adsorbate-free Ru(0001), C atom (in C3H9Si; bonded to 3 H and Si) of the adsorbed product of the step SiMe3(NMe2) → SiMe3* + NMe2*, coverage 0.99 per nm² / r²SCAN on r²SCAN+rVV10 geometries (remark: the product may have lower forms) / C Bader charge (ground state): -0.66 e / QTAIM charge of C in the presence of the core hole, including the hole's charge: -1.37 e / Bader electrons gained by the adsorbate upon core-hole creation (overestimates the charge transfer): 0.62
Si/Ti-terminated C54-TiSi$_{2}$(131) slab with Cl in a subsurface interstitial position, axes a < b < c, 1.4 Cl atoms/nm², most stable site 2.15 to 4.3 Å deep / rev-vdW-DF2 (remark: a host atom moved far off its site; metastable, as a structure with a displaced host atom lies over 1 eV lower) / vibrational wavenumber of Cl in the frozen host (lowest of its three modes): 188 cm⁻¹ / Cl vibrational frequency (second highest of three modes, frozen lattice): 202 cm⁻¹ / Cl vib. freq. (fixed host, max. of 3 modes): 377 cm⁻¹
c-In$_{2}$O$_{3}$, vacant indium site neighboring a substitutional tin impurity at the indium site, on the In site with 6 O neighbours at a mean 2.18 Å and the In site with 6 O neighbours at a mean 2.19 Å, net spin 1 μB at charge +1 and 0 μB at charge 0 / DD-r²SCAN (remark: one charge is never the lowest (negative U); such values missed their lab check) / Franck–Condon relaxation energy in charge state +1 after a vertical transition from charge state 0: 1.50 eV / electron–phonon coupling strength (Huang–Rhys factor) in charge state +1, from the geometry of charge state 0: 43 / ħΩ (charge +1, +1/0 configuration coordinate): 32 meV / Franck–Condon relaxation energy in charge state 0 after a vertical transition from charge state +1: 1.54 eV / electron–phonon coupling strength (Huang–Rhys factor) in charge state 0, from the geometry of charge state +1: 46 / ħΩ (charge 0, +1/0 configuration coordinate): 31 meV
exit-channel complex of the gas-phase NiCl$_{2}$ + Ga(CH$_{3}$)$_{3}$ → Ni(CH$_{3}$)Cl + Ga(CH$_{3}$)$_{2}$Cl ligand exchange, triplet / ωB97X-D3(BJ) / S − S(separated reactants) at 298 K and 1 bar: -145.9 J/(mol K) / r_Cl–Ga (extra reactant–reactant bond): 2.38 Å / order of the additional chlorine-gallium bond between the two reacting species from Mayer analysis: 0.49 / net charge of the first reactant fragment from Hirshfeld population analysis: -0.01 e / net spin population on the first reactant fragment: 1.78
t-phase HfO$_{2}$ (P42/nmc) with 6.25% La (cation-site basis) and 1.56% compensating O vacancies (O-site basis), clamped to the polar phase's (111) plane at +3% biaxial strain, in its own lowest orientation, one quasi-random Hf30La2O63 cell / r²SCAN+rVV10 (remark: the tetragonal cell is distorted, and is tetragonal only on average) / ECN(La): 7.6 / average first-shell bond length of La: 2.433 Å / ECN(Hf): 6.4 / average first-shell bond length of Hf: 2.126 Å / ECN(O): 3.2 / average first-shell bond length of O: 2.136 Å
clean (001) surface of silicon with 2×1 periodicity, reaction AsH3(g) → AsH2* + H* (dissociative adsorption; AsH2 goes to the As atom and H to the Si atom) at the two atoms of one dimer (bare Si and bare As), 2.36 nm² cell / HSE06-D3(BJ)//r²SCAN+rVV10 (remark: not checked against measurements; its electronic state is in doubt; the adsorbed state is at another site) / ΔE$_{ads}$ before reaction (negative if bound): -1.22 eV
α-cristobalite SiO2(101) with 4.9 single silanols per nm², band of the antisymmetric C-H stretch of CH3 bonded to Al (6 modes per cell) at the reacting site after the step O-SiMe3* + [AlMe2(OiPr)]2 → O-Al2Me3(OiPr)2* + SiMe4 (earlier: SiMe3(NMe2) binds at O-H and loses NMe2 as HNMe2), 1.6 nm² cell / rev-vdW-DF2 (remark: such values missed their lab check in r2SCAN+rVV10; the product may have lower forms) / harmonic band position averaged over modes with intensities as weights: 2988 cm⁻¹
reaction SiCl* → Cl* + Si* on Ni-terminated δ-Ni2Si(100) (axes b < a < c) precovered with 3.8 SiCl per nm², 1.05 nm² cell / RPBE//rev-vdW-DF2 (remark: the clean surface's value is doubtful) / change in transition-state energy from the clean surface, with both energies relative to the gas: 0.44 eV
5-layer MoS$_{2}$ with AbA BcB CaC AcA CaC stacking, sites lettered from the bottom, anions in capitals / rev-vdW-DF2 (remark: not checked against measurements; this method probably binds layers somewhat too strongly) / interlayer adhesion energy per interface: 22.72 meV/Å²
CuAl2 [I4/mcm], Mn-C pair (Mn on Cu's site and interstitial C), θ phase structure, 96-site supercell / PBEsol on rescaled r²SCAN geometries (remark: not checked against measurements; the functionals find different magnetic states) / binding energy of the lowest-energy configuration found (positive = attractive): 0.460 eV
otherwise bare InAs(110), reaction Cl* + H* → HCl(g) (recombinative desorption) at two bonded surface atoms (In-Cl and As-H), 1.57 nm² cell / transition-state theory on RPBE//r²SCAN+rVV10 (remark: r2SCAN+rVV10 missed its lab check on barriers) / base-10 logarithm of the barrier-crossing rate constant in s⁻¹ at 400 °C: 4.8 / base-10 logarithm of the barrier-crossing rate constant in s⁻¹ at 550 °C: 6.3 / base-10 logarithm of the barrier-crossing rate constant in s⁻¹ at 700 °C: 7.3
theta-Al2O3 [C2/m], vacancy of O next to interstitial H, charge 0, spin 1/2, on the O site with 3 Al at a mean 1.79 Å, about Cs symmetry, nucleus: Al with 6 O at 1.85 to 2.00 Å, 3.25 Å from the atom with the most spin, mean of 2 alike / DD-PBE0 on HSE06 geometries (remark: this charge is never the stable one; the isotropic part lacks core polarization) / isotropic hyperfine parameter a for ²⁷Al: 16.3 MHz / axial part b of the aluminum-27 hyperfine interaction (A∥ = A$_{iso}$ + 2b): 1.15 MHz